Simulation summary

* WAgBa2O6 (No. 139): r2SCAN formation enthalpy -2.35 eV/atom